Simulation summary

With hybrid DFT (HSE06), we obtain for F on O's site in amorphous In-Ga oxide (In:Ga = 1:1) (at an O site originally bonded to Ga at 1.85 Å, Ga at 1.88 Å, Ga at 2.04 Å) (remark: a learned potential made the glass; not checked against measurements; one site in one model; includes a lasting rearrangement of the glass) a Fermi level, counted upwards from the conduction band minimum, at which the ion takes two electrons and parts into a neutral O vacancy and a distant ion (charge +1) of 0.94 eV. With r2SCAN+rVV10, we obtain for monoclinic P21/c HfO2 with 3.12% Sr substitution on the cation sublattice and, on the O sublattice, 1.56% charge-compensating plus 3.12% uncompensated vacancies (zero pressure, one Hf31SrO61 SQS) (remark: not checked against measurements) a ⟨ε^S⟩, static relative permittivity of 17.7, a mean electronic dielectric constant of 4.98, an ε_min^S (static, smallest principal value) of 14.6, a middle eigenvalue of the static dielectric tensor at fixed strain of 18.5 and an ε_max^S (static, largest principal value) of 19.9.